DFT results

Calculations on InAlP2:O (space group P-4m2) with O substituting 6.25% of P, [O_P] = 1.4×10²¹ cm⁻³ (ordered alloy, periodic array of neutral dopants, at the undoped r2SCAN lattice, no spin-orbit coupling) with LAK on r2SCAN geometries (remark: not checked against measurements) yield an O contribution to the conduction band minimum of 0.7 % and an energy of the minority-spin conduction band edge relative to the majority-spin edge of 0.032 eV.
Calculations on AlP (F-43m) with 6.25% of the P atoms replaced by O (1.5×10²¹ cm⁻³) (periodic array of neutral dopants, at the undoped r2SCAN lattice, site symmetry 3m, no spin-orbit coupling) with r²SCAN (remark: not checked against measurements) yield an O contribution to the conduction band minimum of 1.9 % and an energy of the minority-spin conduction band edge relative to the majority-spin edge of -0.154 eV.